Simulation summary

Ti2WZn (space group Fm-3m, #225) by r2SCAN meta-GGA -> Im ε_inter at ħω = 3 eV 18, Im ε_inter at ħω = 5 eV 9.7